First-principles data

compound & space group & system & functional & remark & result & experiment \\
\hline
W$_{2}$Mo$_{2}$S$_{3}$Se$_{5}$ & Cm, No. 8 & +2% biaxial strain in the (100) plane, other dimensions held & optB88-vdW & - & hole mass (harmonic mean over directions) 0.780 m_e & - \\
Sn$_{4}$Se$_{5}$S$_{3}$ & Cm, No. 8 & +1% biaxial strain in the (010) plane & PBEsol & doubtful: the gap is so narrow that the bands may be inverted & hole mass (harmonic mean over directions) 0.517 m_e & - \\
Al$_{3}$PAs$_{2}$ & Imm2, No. 44 & - & r²SCAN & - & hole mass (harmonic mean over directions) 0.294 m_e & - \\
Ga$_{2}$Al$_{3}$Sb$_{5}$ & Cm, No. 8 & -4.5% biaxial strain in the (001) plane & GLLB-SC & - & hole mass (harmonic mean over directions) 0.156 m_e & - \\
B$_{6}$N$_{5}$P & Cm, No. 8 & +1.2% biaxial strain in the (001) plane & GFN1-xTB (tight binding) & - & hole mass (harmonic mean over directions) 0.603 m_e; energy relative to the unstrained cell 4.542 meV/atom; mean in-plane stress, positive in tension 8.546 GPa & - \\
Hf$_{3}$ZrO$_{8}$ & I$\bar{4}$2m, No. 121 & - & r2SCAN+SOC & doubtful & hole mass (harmonic mean over directions) 1.289 m_e & - \\
Pb$_{2}$HfZrO$_{6}$ & Fm$\bar{3}$m, No. 225 & - & LDA & doubtful & hole mass (harmonic mean over directions) 1.575 m_e & - \\
BaSr$_{2}$Sn$_{3}$O$_{9}$ & P4/mmm, No. 123 & - & PBEsol & doubtful & hole mass (harmonic mean over directions) 1.066 m_e & - \\
Sr$_{2}$HfTiO$_{6}$ & P4mm, No. 99 & - & PBE+rVV10L & - & hole mass (harmonic mean over directions) 1.341 m_e & - \\
HfZrSn2S8 & Pm & +1% biaxial strain in the (001) plane & PBE+D3(BJ) & - & hole mass (harmonic mean over directions) 0.615 m_e; energy relative to the unstrained cell 1.244 meV/atom; mean in-plane stress, positive in tension 0.879 GPa & - \\
Sb2AlFeO6 & Pmm2 & - & LAK & not the ground state & hole mass (harmonic mean over directions) 0.435 m_e; largest spin moment on one atom 4.054 μB & - \\
CdZn$_{2}$S$_{3}$ & P3m1, No. 156 & +1.6% biaxial strain in the (0001) plane & PBE & - & hole mass (harmonic mean over directions) 0.458 m_e & - \\
InYAl$_{2}$N$_{4}$ & Cm, No. 8 & - & PBEsol & - & hole mass (harmonic mean over directions) 1.577 m_e & - \\
Cd3SeTe2 & Imm2 & -1.5% biaxial strain in the (010) plane & r2SCAN+rVV10 & - & hole mass (harmonic mean over directions) 0.212 m_e; energy relative to the unstrained cell 3.441 meV/atom; mean in-plane stress, positive in tension -1.019 GPa & - \\
monoclinic Cu$_{2}$GeS$_{3}$ & - & - & r2SCAN+rVV10 & - & hole mass (harmonic mean over directions) 0.280 m_e & - \\
WSeTe & P-6m2 & - & GLLB-SC & - & hole mass (harmonic mean over directions) 0.581 m_e & - \\
InGaSSe & - & two-dimensional crystal, +0.5% biaxial strain in its plane & GLLB-SC & - & hole mass (harmonic mean over directions) 2.912 m_e & - \\
InSc$_{3}$O$_{6}$ & Pm, No. 6 & at 8 GPa & PBE & doubtful & hole mass (harmonic mean over directions) 1.371 m_e & - \\
tetragonal SrZrO$_{3}$ & - & -2% uniaxial strain along [110] & PBE & doubtful & hole mass (harmonic mean over directions) 0.785 m_e & - \\
cubic double perovskite Sr$_{2}$AlSbO$_{6}$ & - & at 10 GPa & PBE+D4 & doubtful & hole mass (harmonic mean over directions) 0.909 m_e & - \\
BiSBr & - & sheet, -1.5% biaxial strain in its plane & PBE & doubtful & hole mass (harmonic mean over directions) 0.773 m_e & - \\
Cu$_{2}$S & Pn$\bar{3}$m, No. 224 & - & PBEsol+D3(BJ) & - & hole mass (harmonic mean over directions) 0.432 m_e; elastic constant C11 81.95 GPa; elastic constant C12 85.15 GPa; elastic constant C44 -5.92 GPa & Cu2S (P21/c): hole mass = 1.7 m_e (approximate, p-type bulk) \\
Al2O3 & Pna21 & - & r²SCAN & doubtful & hole mass (harmonic mean over directions) 5.091 m_e & - \\
YAlO$_{3}$ & R$\bar{3}$c, No. 167 & - & PBE & - & hole mass (harmonic mean over directions) 0.934 m_e & - \\
GeSi$_{2}$O$_{6}$ & C222, No. 21 & +1.6% biaxial strain in the (010) plane & PBE+D3(BJ) & doubtful & hole mass (harmonic mean over directions) 2.946 m_e & - \\
argutite (GeO$_{2}$) & - & - & r²SCAN & - & hole mass (harmonic mean over directions) 1.284 m_e & - \\
Ba2AlTaO6 & Fm-3m & - & r²SCAN & doubtful & hole mass (harmonic mean over directions) 1.171 m_e & - \\
Li$_{2}$SbNbO$_{6}$ & R3, No. 146 & - & PBE & doubtful & hole mass (harmonic mean over directions) 2.311 m_e & - \\
In$_{2}$GaSb$_{3}$ & Cm, No. 8 & - & LAK & doubtful: the gap is so narrow that the bands may be inverted & hole mass (harmonic mean over directions) 0.056 m_e & - \\
MgCd$_{3}$SSe$_{3}$ & R3m, No. 160 & +5.4% shear strain between [1-100] and [11-20] & optB88-vdW & - & hole mass (harmonic mean over directions) 0.278 m_e & - \\
AgPO2H2 & C2/m & - & PBE+D3(BJ) & - & hole mass (harmonic mean over directions) 1.226 m_e & - \\
GeO & Pmn2$_{1}$, No. 31 & - & rev-vdW-DF2 & - & hole mass (harmonic mean over directions) 0.517 m_e & - \\